r2SCAN gives magnesium gallium oxide (R3m) (remark: signs depend on the cell's orientation) an electrons' part of the Pockels coefficient (r33) of -0.53 pm/V, an electrons' part of the Pockels coefficient (r22) of -0.38 pm/V, an electrons' part of the Pockels coefficient (r51) of 0.16 pm/V and an electrons' part of the Pockels coefficient (r13) of 0.15 pm/V.

r2SCAN predicts that Bi2Rh2NbY (Pmn2_1) (remark: signs depend on the cell's orientation) has an electrons' part of the Pockels coefficient (r51) of -2.34 pm/V, an electrons' part of the Pockels coefficient (r13) of -2.37 pm/V, an electrons' part of the Pockels coefficient (r42) of 1.89 pm/V, an electrons' part of the Pockels coefficient (r23) of 1.94 pm/V and an electrons' part of the Pockels coefficient (r33) of 0.30 pm/V.

r2SCAN predicts that germanium(IV) oxide (Ama2) (remark: signs depend on the cell's orientation) has an electrons' part of the Pockels coefficient (r42) of -1.05 pm/V, an electrons' part of the Pockels coefficient (r13) of 1.15 pm/V, an electrons' part of the Pockels coefficient (r51) of 1.16 pm/V, an electrons' part of the Pockels coefficient (r23) of -1.04 pm/V and an electrons' part of the Pockels coefficient (r33) of -0.10 pm/V.

r2SCAN predicts that ordered Zr0.75Ti0.25O2 (I-42m) (remark: signs depend on the cell's orientation) has an electrons' part of the Pockels coefficient (r41) of 0.05 pm/V and an electrons' part of the Pockels coefficient (r63) of 0.05 pm/V.

r2SCAN and r2SCAN+rVV10 gives BiMg2SrSb (P3m1) (remark: signs depend on the cell's orientation) an electrons' part of the Pockels coefficient (r33) of 0.81 pm/V, an electrons' part of the Pockels coefficient (r13) of 0.13 pm/V, an electrons' part of the Pockels coefficient (r22) of 0.21 pm/V and an electrons' part of the Pockels coefficient (r51) of 0.13 pm/V.

r2SCAN and r2SCAN+rVV10 predicts that gallium sesquitelluride (I4_1md) (remark: signs depend on the cell's orientation) has an electrons' part of the Pockels coefficient (r33) of -0.90 pm/V, an electrons' part of the Pockels coefficient (r13) of 0.55 pm/V and an electrons' part of the Pockels coefficient (r51) of 0.60 pm/V.

r2SCAN and r2SCAN+rVV10 predicts that SnMg2SiAs4 (I-4) (remark: signs depend on the cell's orientation) has an electrons' part of the Pockels coefficient (r63) of 3.87 pm/V, an electrons' part of the Pockels coefficient (r41) of 3.61 pm/V, an electrons' part of the Pockels coefficient (r51) of 0.82 pm/V and an electrons' part of the Pockels coefficient (r13) of 0.88 pm/V.

r2SCAN predicts that BeZn2MgO4 (I-42m) (remark: signs depend on the cell's orientation) has an electrons' part of the Pockels coefficient (r63) of -0.71 pm/V and an electrons' part of the Pockels coefficient (r41) of -0.70 pm/V.

r2SCAN gives WMg2CaN4 (Pmn2_1) (remark: signs depend on the cell's orientation) an electrons' part of the Pockels coefficient (r13) of -0.85 pm/V, an electrons' part of the Pockels coefficient (r51) of -0.84 pm/V, an electrons' part of the Pockels coefficient (r33) of 0.53 pm/V, an electrons' part of the Pockels coefficient (r42) of -0.54 pm/V and an electrons' part of the Pockels coefficient (r23) of -0.57 pm/V.

r2SCAN gives Al7BN8 (Cm) (remark: signs depend on the cell's orientation) an electrons' part of the Pockels coefficient (r11) of -0.67 pm/V, an electrons' part of the Pockels coefficient (r62) of 0.05 pm/V, an electrons' part of the Pockels coefficient (r21) of 0.05 pm/V, an electrons' part of the Pockels coefficient (r42) of 0.02 pm/V, an electrons' part of the Pockels coefficient (r53) of 0.00 pm/V and an electrons' part of the Pockels coefficient (r31) of 0.00 pm/V.

r2SCAN and r2SCAN+rVV10 predicts that AsSeS (P2_1) (remark: signs depend on the cell's orientation) has an electrons' part of the Pockels coefficient (r22) of 0.20 pm/V, an electrons' part of the Pockels coefficient (r12) of -1.23 pm/V, an electrons' part of the Pockels coefficient (r41) of 0.87 pm/V, an electrons' part of the Pockels coefficient (r43) of -0.45 pm/V, an electrons' part of the Pockels coefficient (r61) of -1.41 pm/V and an electrons' part of the Pockels coefficient (r52) of 0.76 pm/V.

r2SCAN predicts that Be2Ge2AsP3 (C2) (remark: signs depend on the cell's orientation) has an electrons' part of the Pockels coefficient (r12) of -1.14 pm/V, an electrons' part of the Pockels coefficient (r61) of -1.16 pm/V, an electrons' part of the Pockels coefficient (r41) of 0.91 pm/V, an electrons' part of the Pockels coefficient (r43) of 0.91 pm/V, an electrons' part of the Pockels coefficient (r52) of 0.92 pm/V and an electrons' part of the Pockels coefficient (r32) of 0.93 pm/V.

r2SCAN predicts that ordered Mg0.5Cd0.5S (P-4m2) (remark: signs depend on the cell's orientation) has an electrons' part of the Pockels coefficient (r51) of 1.25 pm/V and an electrons' part of the Pockels coefficient (r13) of 1.24 pm/V.

r2SCAN gives TaRhSn (F-43m) (remark: signs depend on the cell's orientation) an electrons' part of the Pockels coefficient (r41) of -0.97 pm/V.

r2SCAN gives barium gallate (Cmc2_1) (remark: signs depend on the cell's orientation) an electrons' part of the Pockels coefficient (r42) of 0.71 pm/V, an electrons' part of the Pockels coefficient (r23) of 0.70 pm/V, an electrons' part of the Pockels coefficient (r33) of -0.93 pm/V, an electrons' part of the Pockels coefficient (r13) of 0.17 pm/V and an electrons' part of the Pockels coefficient (r51) of 0.16 pm/V.

r2SCAN and r2SCAN+rVV10 gives Nd2(C3H2O6)3·6H2O (R32) (remark: signs depend on the cell's orientation) an electrons' part of the Pockels coefficient (r11) of -0.72 pm/V and an electrons' part of the Pockels coefficient (r41) of 0.00 pm/V.